Calculated properties

Crystal, Space group, System, Method, Remark, Depth of the highest filled level below the vacuum level (the lower of its 2 distinct values) [eV], Depth of the highest filled level below the vacuum level (the higher of its 2 distinct values) [eV]
(101̄0)-oriented silica surface, P3₁21, "α-quartz structure, 17.0 Å slab, a corrugated cut whose sides interlock by 1.15 Å, with O outermost on both sides, reconstructed in a cell of 7.31 × 7.31 Å at 96°", r²SCAN, "the slab may have begun to change phase, so it may depend on the thickness; may depend on the slab's thickness; may be a surface state", 8.43, 8.53